When monoclinic BiGa2CrO6 [C2/c, monoclinic] is calculated with r2SCAN+U, the cell volume per atom is 12.4 Å^3/atom. We ran r²SCAN on monoclinic AuSc6Se5 [C2/m, monoclinic] and found that its Re ε_r at 633 nm wavelength is -3.4 and its imaginary part of the dielectric function at 633 nm is 8.5. We ran r²SCAN on orthorhombic MnNi5Pt2 [Pbam, orthorhombic] and found that its N(E_F) is 0.75 per eV per atom. When tetragonal CaPt3Ga4 [P4/mmm, tetragonal] is calculated with r²SCAN, the DOS at E_F with SOC is 0.43 per eV per atom. We ran r2SCAN+rVV10 on triclinic Rb4GeTcS6 [P1, triclinic] and found that its hole mass along an axis tilted 2° from [1−10] is 15 m0. We ran r²SCAN on tetragonal MgAg2Zn2 [P4/mbm, tetragonal] and found that its ρλ along the worst axis is 17.3 ×10⁻¹⁶ Ω m². We ran r²SCAN on tetragonal SrAg2In2 [I4/mmm, tetragonal] and found that its interband part of Im ε(ω) at a photon energy of 0.5 eV is 44, its interband part of Im ε(ω) at a photon energy of 0.75 eV is 40, its interband part of Im ε(ω) at a photon energy of 1 eV is 20, its interband part of Im ε(ω) at a photon energy of 1.25 eV is 24, its interband part of Im ε(ω) at a photon energy of 1.5 eV is 22 and its interband part of Im ε(ω) at a photon energy of 2 eV is 16. We ran r²SCAN on orthorhombic Hf2RhPt [Pmc21, orthorhombic] and found that its unscreened Drude ħω_p is 3.32 eV, its minimum Drude plasma frequency over polarization directions is 3.24 eV, its lowest volume plasmon energy E_p is 14.15 eV, its total solar absorptance of an opaque surface is 47 %, its luminous transmittance of a 10 nm thick film is 26 % and its bandwidth of hyperbolic dispersion is 0.00 eV.